First-principles data

Calculations on Pb2RuNbO6 (space group I4/m) with RPBE yield a density of states within about 0.2 eV of the Fermi level of 0.327 states/eV per atom, a spin polarisation near the Fermi level of -79.23 % and a largest spin moment on one atom of 0.748 μB.